First-principles data

r2SCAN predicts that Ca2Pd2Al2SiGe in Pm (2 + 2 superlattice) has a V/N of 20.7 Å3/atom.